Hf-Ru compound Hf2Ru (space group I4/mmm), on the lattice of Nb2Ru / AM05 / reflectance (589 nm) 48.71 % / real refractive index (589 nm) 4.066 / extinction coefficient k at 589 nm 2.459 / real refractive index (193 nm) 1.743 / extinction coefficient k at 193 nm 2.389
C22H12S2 (space group P2_1), +3% shear strain between [010] and [100] / GW (G0W0 from PBEsol) (remark: doubtful: the cells may differ in a second way, such as a distortion that only some of them made, so their differences needn't come from the stated change) / computed min. direct gap 2.751 eV